Calculated properties

formula	space group	case	theory	remark	result	experiment
CoPtSi4	R-3m	-	PBE	-	density of states within about 0.2 eV of the Fermi energy 0.188 states/eV per atom	-
ilmenite NiTiO3	R-3	-	PBEsol	-	largest local magnetic moment (spin contribution) 1.485 μ_B	ordered moment = 2.2 μB (trigonal, for Ni, 4.2 K)
(110) Al4Ni3Pt surface	P4/mmm	10.2 Å film	PBEsol	-	surface energy γ 1.64 J/m²	-
ordered Hf0.5Zr0.5N	P-3m1	Bi atom occupying a Hf lattice site, 1 in 8	PBEsol	-	density of states within about 0.4 eV of the Fermi energy 0.258 states/eV per atom	-
WPN	P3m1	-	r2SCAN	-	calculated Eg 0.74 eV	-
Nb2PbBaO6	Fm-3m	neutral H in an interstitial position, 30-atom cell	PBEsol	-	density of states within about 0.4 eV of the Fermi energy 0.263 states/eV per atom	-
Bi2ZnSe4	R-3m	sheet, 2 layers	PET-OMAD-S+D3(BJ) (machine-learned potential)	-	cleaving energy 0.69 J/m²	-
ZrSiO4 (zirconium(IV) silicate)	I-4m2	(100)-oriented surface, 5.6 Å film	RPBE	doubtful: it includes the strain energy of another functional's geometry	surface energy γ 0.42 J/m²	-
FeAl3Co4	Im-3m	neutral vacancy on the Fe sublattice, 32-atom cell, from the pure elements	PBE	-	E_f 2.44 eV	-
(100) D022 titanium trialuminide surface	-	9.5 Å film	LDA	-	electron work function 4.22 eV	-
Lu2O3	-	(0001) film, about 12 Å thick	PBE	-	length of lattice vector a 3.564 Å; nearest-neighbor distance averaged over all atoms 2.222 Å; thickness t measured between outermost atomic centres 9.957 Å	-
molybdenite (moly disulfide)	P6_3/mmc	W atom occupying a Mo lattice site, under +1.5% of biaxial strain in the (0001) plane, 1 in 8	GFN1-xTB (tight binding)	-	calculated maximum bandgap in the neighbourhood of the Fermi energy 1.461 eV; calculated gap between the highest occupied and lowest unoccupied levels 1.461 eV	-
mitrofanovite Pt3Te4	R-3m	neutral vacancy on the Pt sublattice (next to 6 Te), 28-atom cell	PBEsol	-	density of states within about 0.4 eV of the Fermi energy 0.482 states/eV per atom	-
(11-20) In3NPSb surface	P3m1	4.0 Å film	WC	doubtful: it includes the strain energy of another functional's geometry	surface energy γ 0.34 J/m²	-
O'3-sodium nickel dioxide	C2/m	N atom occupying an O lattice site, 25% N	r2SCAN	-	density of states within about 0.4 eV of the Fermi energy 0.092 states/eV per atom; spin polarisation in the vicinity of the Fermi level 96.26 %; total spin magnetic moment of the cell 1 μ_B; largest local magnetic moment (spin contribution) 0.843 μ_B	-
bcc Fe	Im-3m	-	RPBE	-	density of states within about 0.4 eV of the Fermi energy 0.952 states/eV per atom; spin polarisation in the vicinity of the Fermi level 21.38 %; largest local magnetic moment (spin contribution) 2.297 μ_B	ordered moment = 2.18 μB (for Fe, spin moment, 3d plus 4s, neutron diffraction)